First-principles data

formula & space group & functional & large-polaron mass m_pol (electrons) [m0] & m_pol* (large hole polaron) [m0] \\
\hline
orthorhombic Au2SO4 & C222, No. 21 & PBE, with polar phonons by Feynman's polaron & 1.017 & 1.178 \\